First-principles data

* amorphous Ga-Zn oxide (Ga:Zn = 1:2), O atom (bonded to 1 Ga and 3 Zn; 2.72 Å from the defect) at an O vacancy (charge 0; the missing O was bonded to 1 Ga and 3 Zn; nearest metals Zn at 1.5 Å, Ga at 1.7 Å, Zn at 2.0 Å, Zn at 3.1 Å and Zn at 3.2 Å): LAK on r2SCAN geometries (remark: such values missed their lab check; a learned potential made the glass) quadrupole coupling C_Q of ¹⁷O -1.43 MHz
* amorphous InGaZnO4, O atom (bonded to 2 In and 1 Zn; 2.81 Å from the defect) at an O vacancy holding one H (charge -1; as H on metal; the missing O was bonded to 1 In, 1 Ga and 2 Zn; nearest metals Ga at 1.7 Å, Zn at 2.0 Å, Zn at 2.4 Å, In at 3.1 Å and Ga at 3.2 Å): r2SCAN (remark: such values missed their lab check; a learned potential made the glass; it may ionize in a larger cell; metals trap two of the electrons, and in HSE06 such forms are almost never as stable as charge +1; the sign means little, as η is near 1) quadrupole coupling C_Q of ¹⁷O 5.35 MHz, field-gradient asymmetry η 0.98
* amorphous indium gallium oxide with an atomic In:Ga ratio of 2:1, O atom (bonded to 2 In and 1 Ga; 3.39 Å from the defect) at an O vacancy holding one H (charge +1; as H on metal; the missing O was bonded to 1 In and 2 Ga; nearest metals Ga at 2.1 Å, Ga at 2.5 Å, In at 3.1 Å, Ga at 3.2 Å and Ga at 3.6 Å): HSE06 on r2SCAN geometries (remark: such values missed their lab check; a learned potential made the glass) quadrupole coupling C_Q of ¹⁷O 5.61 MHz
* amorphous In-Ga-Zn oxide (In:Ga:Zn = 1:3:6), O atom (bonded to 2 In, 1 Ga and 1 Zn at 1.89 to 2.48 Å), defect-free, quenched sample 4: LAK on r2SCAN geometries (remark: such values missed their lab check; a learned potential made the glass) quadrupole coupling C_Q of ¹⁷O -2.33 MHz
* amorphous multicomponent oxide with In, Ga and Zn cations in a mole ratio of 2:1:3, O atom (bonded to 2 In and 1 Zn; 3.79 Å from the defect) at an O vacancy holding one H (charge +1; as H on metal; the missing O was bonded to 1 In, 2 Ga and 1 Zn; nearest metals Ga at 1.8 Å, Zn at 2.0 Å, Ga at 2.3 Å, In at 2.6 Å and In at 3.3 Å): r2SCAN (remark: such values missed their lab check; a learned potential made the glass) quadrupole coupling C_Q of ¹⁷O -4.47 MHz, field-gradient asymmetry η 0.42
* glassy Ga2O3, O atom (bonded to 3 Ga at 1.81 to 2.08 Å), quenched structure 2, no defects: r2SCAN with semicore states (remark: such values missed their lab check; a learned potential made the glass) quadrupole coupling C_Q of ¹⁷O 5.06 MHz
* amorphous gallium zinc oxide with an atomic Ga:Zn ratio of 2:1, O atom (bonded to 2 Ga and 1 Zn; 2.76 Å from the defect) (the lower in coupling of 2 such) at an O vacancy (charge 0; the missing O was bonded to 2 Ga and 2 Zn; nearest metals Ga at 1.4 Å, Ga at 1.6 Å, Zn at 2.1 Å, Zn at 2.6 Å and Ga at 3.4 Å): HSE06 on r2SCAN geometries (remark: such values missed their lab check; a learned potential made the glass) quadrupole coupling C_Q of ¹⁷O 6.09 MHz
* amorphous In-Ga-Zn oxide (In:Ga:Zn = 2:1:1), O atom (bonded to 1 In, 1 Ga and 1 Zn; 2.96 Å from the defect) at interstitial H (charge -1; as H on metal; nearest metals Zn at 1.6 Å, In at 1.8 Å, In at 3.2 Å, In at 3.4 Å and Ga at 3.5 Å): r2SCAN (remark: such values missed their lab check; a learned potential made the glass; usually not the lowest form at this charge; includes a lasting rearrangement of the glass) quadrupole coupling C_Q of ¹⁷O 5.24 MHz, field-gradient asymmetry η 0.80
* amorphous multicomponent oxide with In, Ga and Zn cations in a mole ratio of 1:2:1, O atom (bonded to 2 In and 1 Ga; 2.39 Å from the defect) at interstitial H (charge -1; as a hydroxyl; nearest metals Ga at 2.4 Å, In at 2.5 Å, Ga at 3.0 Å, In at 3.3 Å and Ga at 3.3 Å): LAK on r2SCAN geometries (remark: such values missed their lab check; a learned potential made the glass; metals trap two of the electrons, and in HSE06 such forms are almost never as stable as charge +1; includes a lasting rearrangement of the glass) quadrupole coupling C_Q of ¹⁷O 5.40 MHz
* glassy In2O3, O atom (bonded to 3 In; 3.08 Å from the defect) (the higher in coupling of 2 such) at an O vacancy holding one H (charge -1; as H on metal; the missing O was bonded to 3 In; nearest metals In at 2.1 Å, In at 2.4 Å, In at 2.5 Å, In at 3.2 Å and In at 3.6 Å): LAK on r2SCAN geometries (remark: such values missed their lab check; a learned potential made the glass; it may ionize in a larger cell; metals trap two of the electrons, and in HSE06 such forms are almost never as stable as charge +1; includes a lasting rearrangement of the glass) quadrupole coupling C_Q of ¹⁷O 3.64 MHz
* amorphous indium gallium oxide with an atomic In:Ga ratio of 1:2, O atom (bonded to 2 In and 2 Ga at 2.03 to 2.12 Å), quenched structure 2, no defects: r2SCAN (remark: such values missed their lab check; a learned potential made the glass) quadrupole coupling C_Q of ¹⁷O -2.36 MHz, field-gradient asymmetry η 0.79
* amorphous multicomponent oxide with In, Ga and Zn cations in a mole ratio of 2:1:2, O atom (bonded to 1 In, 1 Ga and 1 Zn; to 2 In, 1 Ga and 1 Zn without the defect; 2.57 Å from the defect) at an O vacancy holding one H (charge -1; as H on metal; the missing O was bonded to 1 In, 1 Ga and 1 Zn; nearest metals Ga at 1.8 Å, Zn at 2.0 Å, In at 2.5 Å, Zn at 3.0 Å and Zn at 3.3 Å): LAK on r2SCAN geometries (remark: such values missed their lab check; a learned potential made the glass; it may ionize in a larger cell; metals trap two of the electrons, and in HSE06 such forms are almost never as stable as charge +1; includes a lasting rearrangement of the glass) quadrupole coupling C_Q of ¹⁷O 4.58 MHz
* amorphous multicomponent oxide with In, Ga and Zn cations in a mole ratio of 2:2:1, O atom (bonded to 1 Ga and 2 Zn; 2.78 Å from the defect) at interstitial H (charge +1; as a hydroxyl; nearest metals Zn at 2.4 Å, In at 2.6 Å, In at 2.7 Å, Zn at 2.8 Å and Ga at 2.9 Å): HSE06 on r2SCAN geometries (remark: such values missed their lab check; a learned potential made the glass; the sign means little, as η is near 1) quadrupole coupling C_Q of ¹⁷O 4.49 MHz
* amorphous Ga-Zn oxide (Ga:Zn = 1:5), O atom (bonded to 3 Zn at 1.86 to 1.90 Å), defect-free, quenched sample 2: LAK on r2SCAN geometries (remark: such values missed their lab check; a learned potential made the glass) quadrupole coupling C_Q of ¹⁷O 3.79 MHz
* amorphous multicomponent oxide with In, Ga and Zn cations in a mole ratio of 10:1:1, O atom (bonded to 4 In; 3.15 Å from the defect) at an O vacancy (charge 0; the missing O was bonded to 3 In; nearest metals In at 1.8 Å, In at 1.8 Å, In at 3.0 Å, In at 3.2 Å and In at 3.5 Å): LAK on r2SCAN geometries (remark: such values missed their lab check; a learned potential made the glass) quadrupole coupling C_Q of ¹⁷O 2.97 MHz
* amorphous multicomponent oxide with In, Ga and Zn cations in a mole ratio of 3:2:1, O atom (bonded to 1 In, 1 Ga and 1 Zn; 3.83 Å from the defect) at an O vacancy (charge +2; the missing O was bonded to 2 In and 1 Zn; nearest metals In at 2.3 Å, In at 2.6 Å, Zn at 2.8 Å, Ga at 2.9 Å and Ga at 3.4 Å): r2SCAN (remark: such values missed their lab check; a learned potential made the glass) quadrupole coupling C_Q of ¹⁷O -5.04 MHz, field-gradient asymmetry η 0.79
* amorphous multicomponent oxide with In, Ga and Zn cations in a mole ratio of 1:1:4, O atom (bonded to 1 In, 1 Ga and 2 Zn; 3.04 Å from the defect) at an O vacancy holding one H (charge -1; as H on metal; the missing O was bonded to 1 In and 3 Zn; nearest metals Zn at 1.6 Å, Zn at 1.8 Å, In at 2.0 Å, Zn at 2.1 Å and Zn at 3.5 Å): HSE06 on r2SCAN geometries (remark: such values missed their lab check; a learned potential made the glass; it may ionize in a larger cell; metals trap two of the electrons, and in HSE06 such forms are almost never as stable as charge +1; the sign means little, as η is near 1) quadrupole coupling C_Q of ¹⁷O -1.87 MHz
* amorphous In-Ga-Zn oxide (In:Ga:Zn = 2:3:1), O atom (bonded to 1 In and 2 Ga; 2.67 Å from the defect) at an O vacancy holding one H (charge +1; as H on metal; the missing O was bonded to 1 In and 2 Ga; nearest metals Ga at 1.7 Å, In at 2.0 Å, Ga at 2.8 Å, Ga at 2.9 Å and Ga at 3.3 Å): HSE06 on r2SCAN geometries (remark: such values missed their lab check; a learned potential made the glass; the sign means little, as η is near 1) quadrupole coupling C_Q of ¹⁷O 4.63 MHz
* amorphous indium gallium oxide with an atomic In:Ga ratio of 1:5, O atom (bonded to 1 In and 2 Ga; 2.95 Å from the defect) (the lower in coupling of 2 such) at an O vacancy holding two H (charge 0; as two H on metals; the missing O was bonded to 3 Ga; nearest metals Ga at 2.0 Å, Ga at 2.0 Å, Ga at 2.5 Å, Ga at 3.2 Å and Ga at 3.6 Å): HSE06 on r2SCAN geometries (remark: such values missed their lab check; a learned potential made the glass; the sign means little, as η is near 1) quadrupole coupling C_Q of ¹⁷O 4.42 MHz
* amorphous multicomponent oxide with In, Ga and Zn cations in a mole ratio of 3:1:2, O atom (bonded to 1 In and 3 Zn; to 1 Ga and 3 Zn without the defect; 2.61 Å from the defect) at an O vacancy (charge +2; the missing O was bonded to 1 In, 2 Ga and 1 Zn; nearest metals Zn at 2.0 Å, In at 2.1 Å, Ga at 2.2 Å, Ga at 2.3 Å and In at 3.7 Å): r2SCAN (remark: such values missed their lab check; a learned potential made the glass; includes a lasting rearrangement of the glass) quadrupole coupling C_Q of ¹⁷O 4.68 MHz, field-gradient asymmetry η 0.14
* amorphous indium gallium oxide with an atomic In:Ga ratio of 1:1, O atom (bonded to 1 In and 2 Ga; 3.47 Å from the defect) at interstitial H (charge +1; as a hydroxyl; nearest metals In at 2.7 Å, Ga at 2.7 Å, In at 2.7 Å, Ga at 2.8 Å and In at 2.9 Å): LAK on r2SCAN geometries (remark: such values missed their lab check; a learned potential made the glass; includes a lasting rearrangement of the glass) quadrupole coupling C_Q of ¹⁷O 5.00 MHz
* amorphous indium zinc oxide with an atomic In:Zn ratio of 1:1, O atom (bonded to 3 In and 1 Zn; to 4 In without the defect; 2.44 Å from the defect) at an O vacancy holding two H (charge 0; as two H on metals; the missing O was bonded to 4 In; nearest metals In at 2.1 Å, In at 2.1 Å, In at 2.3 Å, In at 2.5 Å and In at 3.5 Å): r2SCAN (remark: such values missed their lab check; a learned potential made the glass; includes a lasting rearrangement of the glass) quadrupole coupling C_Q of ¹⁷O 2.59 MHz, field-gradient asymmetry η 0.84
* amorphous multicomponent oxide with In, Ga and Zn cations in a mole ratio of 4:2:3, O atom (bonded to 2 In and 2 Ga at 1.98 to 2.40 Å), quenched structure 3, no defects: HSE06 on r2SCAN geometries (remark: such values missed their lab check; a learned potential made the glass) quadrupole coupling C_Q of ¹⁷O -2.69 MHz
* amorphous multicomponent oxide with In, Ga and Zn cations in a mole ratio of 1:4:1, O atom (bonded to 2 Ga and 1 Zn; 3.26 Å from the defect) at interstitial H (charge +1; as a hydroxyl; nearest metals In at 2.4 Å, Ga at 2.5 Å, Ga at 2.6 Å, Ga at 2.8 Å and Ga at 3.0 Å): r2SCAN (remark: such values missed their lab check; a learned potential made the glass) quadrupole coupling C_Q of ¹⁷O 5.53 MHz, field-gradient asymmetry η 0.39
* amorphous multicomponent oxide with In, Ga and Zn cations in a mole ratio of 1:3:2, O atom (bonded to 1 In and 3 Zn at 1.93 to 2.14 Å), quenched structure 3, no defects: r2SCAN (remark: such values missed their lab check; a learned potential made the glass) quadrupole coupling C_Q of ¹⁷O -3.07 MHz, field-gradient asymmetry η 0.32